Calculated properties

compound & space group & case & functional & remark & result \\
\hline
4H-SiC & - & interstitial fluorine adjacent to a gallium-for-silicon substitution, energetically preferred configuration in each charge state & HSE06 & the pair may not be bound; not checked against measurements & min eig(P_ij), elastic dipole tensor, q = -2, E_F − E_VBM = 0 (positive for expansion) 16.0 eV; elastic dipole tensor, middle principal component, q = -2, E_F at VBM, positive if the defect expands the lattice 17.6 eV; largest eigenvalue of the defect force-dipole tensor at charge -2, with the Fermi level at the valence band edge (positive when the defect expands the lattice) 25.1 eV \\
Ge(100)-(2×1), with one SH and one H on each dimer, and every SH on the same side of the row & - & recoil ejection of GeH from the surface, kick along the outward normal to the group GeH as a whole, which has 3 Ge-Ge bonds to the surface and whose Ge lies 2.34 Å below the highest atom, 1.28 nm² cell at 0 K & r2SCAN & Bader's method divides the host's own bonds unreliably & Bader charge on the kicked Ge atom before the kick 0.30 e; pre-recoil average Bader net charge of the germanium atoms bonded to it 0.11 e \\
zinc-blende BP & F-43m & Y on B's site, charge +2, Y relaxed off the site, no free-carrier scattering, 1e20 defects/cm³ & r²SCAN + T-matrix and Boltzmann transport & this method missed its lab check on dopants that give free carriers; rough, as its electronic state depends on the k-points; rough, as an atom is too loosely held to be harmonic; sensitive to a small gap between the defect's levels; its structure depends on the supercell's size & lattice thermal conductivity at 300 K with defect scattering from the mass difference only 154 W/(m K); phonon thermal conductivity at 300 K with defect-induced force-constant changes but no mass difference 111 W/(m K) \\
NH* + O* → OH* + N* step on the Si/Ti-terminated (0001) facet of Ti₅Si₃ & - & - & harmonic transition-state theory on r²SCAN+rVV10//rev-vdW-DF2 & the same calculation in rev-vdW-DF2 missed its lab check on barriers; run without spin, with rev-vdW-DF2's change with spin added; the program warned about an electronic state; an adsorbed atom has sunk below the surface; a much lower path may exist & base-10 logarithm of the per-site forward rate constant in s⁻¹ at 200 °C and unit coverages -23.8; base-10 logarithm of the per-site forward rate constant in s⁻¹ at 300 °C and unit coverages -17.4; base-10 logarithm of the per-site forward rate constant in s⁻¹ at 400 °C and unit coverages -12.9; 300 °C reverse rate constant per site at unit coverages, log10(k/s⁻¹) -19.9 \\
single Y atom inserted into the a-Si:H network at 10 at.% H & - & mean of per-cell minimum-energy sites & DD-PBE0 on r²SCAN geometries & not checked against measurements; a learned potential made the glass; charge or spin leaves the guest in some cells & triple donor level (3+/2+) above E_v 0.09 eV; double donor level (2+/+) above E_v 0.40 eV \\
BH₃ on the (111) face of iridium precovered by N,N′-dimethylacetamidinate at 2.5 per nm² & - & 1.61 nm² cell, Me-amd: N,N'-dimethylacetamidinate & rev-vdW-DF2 & this method missed its lab check on clean surfaces & adsorption energy (negative values indicate binding) -2.63 eV \\
thermal ALD of ZrSi₂ on Si-terminated ZrSi₂(021) (axes c < a < b) from ZrCl₄, then SiH₄ & - & doses: 10 Pa for 2 s then 100 Pa for 10 s, with 5 s purges & a mean-field microkinetic model on RPBE//rev-vdW-DF2 (worse than guessing on published processes) & this model missed its lab check; some by-products' volatility is assumed; no growth of ZrSi2; that may be false, as this functional puts deposition too far uphill & net Si GPC at 400 °C 0.021 atoms/nm²; net Zr GPC at 400 °C 0.011 atoms/nm² \\
HfO₂ in the antipolar Pbca structure with a cation-site Ce doping level of 12.5% & - & in-plane cell vectors of the polar phase's (111) plane scaled by -2% biaxial strain, own orientation of lowest energy, one special quasi-random Hf₂₈Ce₄O₆₄ cell & r²SCAN+rVV10 & - & average volume per cation 33.26 Å³; mean biaxial stress (tension positive) -7.1 GPa \\